First-principles data

At the HSE06 level, an In atom (bonded to 2 O at 2.06 to 2.32 Å and 2 P at 2.52 to 2.55 Å; 2.6 Å from the defect's centre; 0.8 Å into the InP from the interface) at interstitial H (charge +1; at the interface) in a stack of HfO2/In-terminated InP(001) (remark: one small model of the interface) shows an IAO partial charge on In in the ground state of 0.74 e.